HSE06 predicts that the point defect Cd_Si in 4H-SiC (4H, Si(h) site, charge state +1, 3 unpaired electrons) (remark: its small supercell probably lowers the symmetry; from a small supercell, whose images affect the defect strongly) has an on-site force constant of Cd along the softest direction of 12.2 eV/Å², a Cd self-force constant in the principal direction of intermediate stiffness of 12.9 eV/Å² and a maximum principal value of the onsite force-constant tensor Φii of the cadmium atom of 13.1 eV/Å².
r2SCAN ΔSCF on r2SCAN+rVV10 geometries predicts that a Zr atom (bonded to 4 Cl, and to 2 O of the surface) of intact adsorbed ZrCl4 on bare non-crystalline Al₂O₃ (coverage = 0.90/nm2) (remark: not checked against measurements; one small patch, and a learned potential made the glass; at best metastable, as a reacted form is lower; less sure for a transition metal in a compound) has a zirconium 3d5/2 core-electron binding energy shift (ΔCEBE) from Zr bonded to 4 Cl in gaseous ZrCl₄ of -0.93 eV, a Zr 3d5/2 initial-state shift vs. Zr bound to 4 Cl in ZrCl₄(g) of 0.05 eV and a final-state relaxation contribution to the Zr 3d5/2 chemical shift from zirconium bonded to 4 chlorine atoms in the free ZrCl₄ molecule of -0.98 eV.
DD-r2SCAN gives Be on B's site next to Be on B's site in BN (space group F-43m) (in its lowest form at each charge) (remark: the spin is unsure; not checked against measurements) a lowest eigenvalue of the elastic dipole tensor in charge state 0 (positive for lattice expansion) of 4.8 eV, a middle principal value of the elastic dipole tensor Pij at q = 0 (positive = expands the crystal) of 18.5 eV and an elastic dipole tensor, max. principal value (q = 0, > 0 for expansion) of 18.7 eV.
optB88-vdW//rev-vdW-DF2 gives H adatom on Mo(321) precovered with 12.6 NH per nm² (in-plane cell area 1.11 nm²) (remark: the same calculation in rev-vdW-DF2 missed its lab check on clean surfaces) a reaction energy of formation from gaseous H₂ of -0.65 eV and a ΔΔE_ads vs. clean surface (positive = weaker binding) of 0.11 eV.
PBEsol ΔSCF on r2SCAN geometries predicts that Al on Si's site next to P on Si's site in Si2N2O (space group Cmc21) (charge 0, atom: O with 1 P at 1.52 Å and 1 Al at 1.77 Å, 1.5 Å from the defect) (remark: such values missed their lab check) has an O 1s core-level shift (CLS) referenced to the ideal bulk crystal of 0.35 eV.
r2SCAN on HSE06 geometries predicts that the point defect W_Al in AlN (charge +2, spin 1/2, about Cs symmetry, nucleus: N with 1 W at 1.96 Å and 3 Al at 1.96 Å, 1.96 Å from the atom with the most spin) (remark: in a test radical the isotropic part was over 25% off the all-electron value) has a ¹⁴N isotropic hyperfine coupling constant of 0.65 MHz and a ¹⁴N dipolar HFCC A_dip (A∥ = A_iso + 2A_dip) of 3.25 MHz.
r2SCAN ΔSCF on r2SCAN+rVV10 geometries gives a Mo atom (bonded to 2 O and 2 Cl, and to 2 N of the surface) of intact adsorbed MoO2Cl2 on GaN(101̄0) with one NH₂ adsorbed at each top-layer Ga site and one H at each top-layer N site (coverage = 1.01/nm2) (remark: its lab check passed, but had no case like this; its calibration, in a metal, may not carry over; less sure, as electrons probably drifted into a level that the hole pulls down; functionals disagree widely; less sure for a transition metal in a compound) a Mo 3d5/2 core-level binding energy (CLBE, from the surface's pre-adsorption vacuum level, aligned to one measured peak) of 236.23 eV.
ωB97M-V/C-PCM//B3LYP-D4 predicts that the bond-cleaving attack of F⁻ in water on the Mo–N bond of MoO₂(OH)-NHMoO₂OH (a model cluster for an oxidized Mo nitride surface) (microsolvated by 3 extra waters, 1 mol/L etchant, metal binds the entering ligand first) (remark: this method missed its lab check; includes the metal's uptake of water; the metal may hold too few waters; forms with a further bridge, which can be much lower, were left out) has a ΔG of the reactant complex vs. separated reactants (25 °C) of -37.6 kJ mol⁻¹, a ΔG at 25 °C from the separated reactants to the first transition state (Mo–F bond formation with hydrogen transfer) of -48.6 kJ mol⁻¹, a Gibbs free energy of the intermediate (bond intact, new non-water ligand on the metal) relative to the separated reactants at 25 °C of -81.5 kJ mol⁻¹, a ΔG of TS2 vs. separated reactants (Mo–N cleavage, 25 °C) of -46.8 kJ mol⁻¹ and a Gibbs free energy change from the separated reactants to the product complex at 25 °C of -119.3 kJ mol⁻¹.
r2SCAN+rVV10 on rev-vdW-DF2 geometries predicts that an ordered monolayer of the carboxylic acid C13H23F3O2 (R-COOH → RCOO* + H*, R = 12,12,12-trifluorododecyl, H* on a surface anion) on bare (001)-oriented monoclinic HfO₂ surface (remark: this kind of calculation missed its lab check; at one density or more, includes a rearrangement of the surface) has a coverage Γ with the lowest energy per adsorbed molecule (2.53 or 3.79) of 2.53 molecules/nm².
RPBE//rev-vdW-DF2 gives the reaction Ru(dmbd)(CO)3* → Ru(dmbd)(CO)2* + CO* on Ru(0001) precovered with 3.8 CO per nm² (1.59 nm² cell, dmbd: 2,3-dimethylbutadiene) (remark: the clean surface's value is doubtful; the top lies below the separated reactants or products) a change in apparent activation energy relative to the clean surface, both measured from the gas phase of 0.54 eV.
PBEsol predicts that N dopant at the fcc-Cu Σ17[001](410) STGB (1 solute atom per 0.79 nm²) (remark: the same calculation in r2SCAN missed its lab check) has a min E_seg vs. interstitial solute in bulk Cu (E_seg < 0: segregation favored) of -1.02 eV.
RPBE predicts that Ru substituting for Al at the Σ7 (321)[1̄11] symmetric tilt grain boundary in CsCl-type NiAl (1 solute atom per 0.92 nm²) (remark: not checked against measurements) has a segregation energy at the most stable site, relative to a substitutional site in bulk NiAl (negative = favorable segregation) of -0.48 eV.
optB88-vdW//rev-vdW-DF2 predicts that the dissociation of adsorbed HCHO to adsorbed CH₂ and O on Ir(111) with 3.1 preadsorbed acetylacetonate ligands per nm² (1.61 nm² cell, acac: acetylacetonate) (remark: the same calculation in rev-vdW-DF2 missed its lab check on clean surfaces' barriers; the layer has a lower arrangement that the search missed; the barrier may be too high, as the path starts above the reactants' lowest state; the search may have missed a lower arrangement of the layer; the clean surface's cell may differ in width) has a change in apparent activation energy relative to the clean surface, both measured from the gas phase of 0.87 eV.
PBEsol with a finer k-mesh on r2SCAN+rVV10 geometries predicts that a polar orthorhombic Hf₀.₅Zr₀.₅O₂(111) thin film (space group Pca2_1) with iridium (111) top and bottom electrodes shorted together (6 cation planes thick, ordered alloy, fcc Ir strained to fit the film, abrupt single-domain model, polarization counted from cubic fluorite, with 1/2 H added for each outermost cation at its top interface, polarized toward the top interface) (remark: not checked against measurements; includes any change in the interface's reconstruction) has an uncorrected E_add(H) relative to the stoichiometric interface and H₂ at 0 K of -0.39 eV per H added.
HSE06 on r2SCAN+rVV10 geometries predicts that polar orthorhombic (Pca21) Hf0.5Zr0.5O2 with Al on 12.5% of the cation sites and compensating vacancies on 3.12% of the O sites (clamped to the polar phase's (111) plane at 0% biaxial strain, in its own lowest orientation, one quasi-random Hf14Zr14Al4O62 cell) (remark: not checked against measurements; the polar phase is strongly distorted; a more distorted form of the stress-free polar phase is lower; the best-oriented polar phase is strongly distorted) has a relative energy (polar Pca2_1 film = 0) of 0.0 meV per formula unit.
HISS predicts that a Ge_Si-Cuᵢ pair in Si (overall spin moment 0 μB when the defect charge is +1, 1 μB when it is 0) (remark: depends on the cell's size; such barriers missed their lab check, and real ones can be far lower) has a Marcus activation energy for electron capture by the defect in charge state +1 of 0.18 eV.